DFT results

Formula & Case & Functional & Remark & Result \\
\hline
Si(110) with adsorbed H covering the rest of the surface & band of the Si-H stretch of SiH bonded to three Si (3 modes per cell) at the reacting site before the step SiHCl3(g) → SiCl3* + H* (at two bonded surface atoms (bare Si and bare Si)), supercell cross-section 1.3 nm² & r2SCAN+rVV10 & - & average length of the stretching bonds 1.496 angstrom; Cartesian spring constant between the bonded atoms along the internuclear axis 15.7 eV/Å² \\
amorphous SiO$_2$ with a surface OH density of 4.1 nm⁻² & band of the C-H stretch of CH2 bonded to C and N (the higher in wavenumber of 2 such; one mode per cell) at the reacting site after the step O-H* + O-Hf(NEtMe)3* → (O)2Hf(NEtMe)2* + HNEtMe (earlier: Hf(NEtMe)4 binds at O-H and loses NEtMe as HNEtMe), supercell cross-section 1.5 nm² & r2SCAN+rVV10 & one small patch, and a learned potential made the glass; the product may have lower forms & average length of the stretching bonds 1.095 angstrom; Cartesian spring constant between the bonded atoms along the internuclear axis 29.1 eV/Å² \\
β-Si3N4(0001) with 6.0 Cl and 6.0 NH per nm² & band of the N-H stretch of weakly hydrogen-bonded NH bonded to two Si (9 modes per cell), supercell cross-section 1.5 nm² & r2SCAN+rVV10 & - & average length of the stretching bonds 1.013 angstrom; Cartesian spring constant between the bonded atoms along the internuclear axis 40.9 eV/Å²; d(H···Cl) 2.45 angstrom \\
a-Al$_2$O$_3$ (7.2 F/nm²) & band of the Al-F stretch of F bonded to Al (the higher in wavenumber of 2 such; one mode per cell), supercell cross-section 1.1 nm² & rev-vdW-DF2 & one small patch, and a learned potential made the glass & average length of the stretching bonds 1.646 angstrom \\
amorphous HfO$_2$ with a surface OH density of 6.7 nm⁻² & band of the O-H stretch of OH bonded to two Hf (the highest in wavenumber of 3 such; one mode per cell), supercell cross-section 1.2 nm² & PBEsol & one small patch, and a learned potential made the glass & average length of the stretching bonds 0.969 angstrom \\